{"formula": "amorphous ternary oxide containing indium and zinc in a mole ratio of 5 to 1", "case": "O atom (bonded to 2 In and 2 Zn; 3.10 Å from the defect) at an O vacancy with one H 2.8 Å away (charge -1; as H on metal; the missing O was bonded to 2 In and 1 Zn; the metals nearest to the vacant site are In at 1.8 Å, Zn at 1.9 Å, In at 2.5 Å, Zn at 2.7 Å and In at 3.6 Å)", "xc": "r2SCAN meta-GGA", "remark": "such values missed their lab check; a learned potential made the glass; it may ionize in a larger cell; metals trap two of the electrons, and in HSE06 such forms are almost never as stable as charge +1", "¹⁷O C_Q [MHz]": -3.61, "EFG asymmetry parameter η": 0.64}
{"formula": "AuAl2", "sg": "Fm-3m", "case": "free-standing 0.57 nm diameter [110] nanowire, 6 atoms per repeat, as Al4Au2", "xc": "PBEsol on rescaled r²SCAN geometries", "remark": "this method missed its lab check on elements' work functions; partly reconstructed from the ideal cut; run without spin, though it may be magnetic", "electron work function [eV]": 4.41}